compound & space group & system & functional & remark & result \\
\hline
oxygen-vacancy–hydrogen complex near the interface of an amorphous HfO2 film on amorphous InGaZn4O7 & - & d_int = 0.1 Å (in a-InGaZn4O7, from interface #2) & r2SCAN & one site in one model; one charge is only metastable; the glass itself may hold the carrier; the passivant doesn't stay bonded at the defect; includes a wider rearrangement of the stack; its depth differs with its charge; the same calculation in HSE06 missed its lab check & ε(+3/+1) − E_VBM, a-InGaZn4O7 1.96 eV \\
AlN(0001) with 0.75 ML NH2 + 0.25 ML NH3 on the surface Al atoms & - & reaction N-H* + HfCpCl3 → N-HfCl3* + CpH (HfCpCl3 = trichloro(cyclopentadienyl)hafnium), simulation cell cross-section 1.00 nm² & r2SCAN+rVV10 & the polar slab has an unscreened field & interatomic distance across the newly formed Hf–N bond in the relaxed product 2.28 Å \\
Be-doped zincblende GaN (6.25% cation substitution) with charge-compensating vacancies on 2.08% of the N sites & - & σ = 0, single SQS configuration, Ga45Be3N47 & r2SCAN+rVV10 & not checked against measurements & energy referenced to the wurtzite polymorph -4.0 meV per formula unit \\
the reaction CHCH(C)O* → CHCHO* + C* on Mo(111) & - & - & RPBE//rev-vdW-DF2 & - & ETS − EIS, with the adsorbed reactant as initial state 0.90 eV \\
TiAl3 & I4/mmm, No. 139 & La diffusion by exchange with a vacancy, substitutional on the Al site, paired with an Al vacancy, chemical potentials limited by the elemental phases or spontaneous vacancy formation, competing compounds neglected & RPBE on r2SCAN geometries & the same calculation in r2SCAN missed its lab check; diffusion in real samples may be far faster & Q with thermal equilibrium vacancies (Ti-rich limit) 2.51 eV; Q with thermal equilibrium vacancies (Al-rich limit) 3.03 eV \\
3C-SiC & - & Zn at an interstitial site (Zn_i), N_defect = 1e20 cm^-3, charge state +2, free-carrier scattering omitted & PBEsol (partly with r2SCAN force constants) + T-matrix and Boltzmann transport & the same calculation in r2SCAN missed its lab check on dopants that give free carriers; the defect's scattering is probably a little low; may not be converged in the phonon mesh & suppression of the phonon thermal conductivity at 300 K 61 %; defect-induced thermal resistivity at 300 K 3.2 m K/kW \\
Si at the coincidence interface of Rh(111) with Ti-terminated TiN(111) & - & one solute atom per 1.00 nm², matched at 16:13 surface cells, rotated by 13.9°, TiN strained by -0.4% and -0.4% & r2SCAN & this method missed its lab check; an idealized interface, with no sites tried inside the TiN; the conductor would break within itself first & change in Griffith work of interfacial separation per solute atom (Rice-Wang, negative if embrittling), solute on the rhodium fracture surface -0.64 eV; change in work of separation per unit area (solute on the Rh fracture surface) -0.10 J/m2 \\
bare Ru(0001) & - & reaction [C2F3O2]* + HfCp(NMe2)3 → NMe2* + [C2F3O2]Hf(C5H5)(NMe2)2* (HfCp(NMe2)3 = (cyclopentadienyl)tris(dimethylamido)hafnium) at a full inhibitor layer of CF3COOH (bound by CF3COOH → C2O2F3* + ½ H2; 6.3 per nm²), 1.57 nm² cell & r2SCAN+rVV10 & not checked against measurements; a surface atom is drawn up, over an unknown barrier; from a constrained structure, not a true saddle; the adsorbed precursor is ionized, so this holds only at about one per cell & activation barrier from the adsorbed state 7.98 eV \\